Computed values

| formula | symmetry | functional | B0 [GPa] |
|---|---|---|---|
| Cu₃₇Ga₉Si₆ | R3m | DFT-r2SCAN | 150 |
| AlRuSbS₂ | Pca2₁ | r²SCAN+rVV10 | 114 |
| YCuZn₁₂ | Fm3̄c | DFT (LDA) | 115 |
| tetragonal dimanganese boride | I4/mcm | DFT-r2SCAN | 219 |
| Mg₄VO₅ | C2/m | r²SCAN+U | 170 |
| LiCuO₂ | I4/m | r²SCAN+U | 48 |
| NiCuAl₂ | P4/mmm | DFT-PBEsol | 154 |
| Ag₂CdSiTe₄ | Pmn2₁ | DFT-r2SCAN | 43 |
| Bi₂FeGaO₆ | R3 | r²SCAN+U | 112 |
| RuAl2 | I4/mmm | DFT-r2SCAN | 185 |
| Co2Be2Si | I4/mmm | DFT-PBEsol | 211 |
| ThSi₃O₈ | C2/m | DFT-r2SCAN | 129 |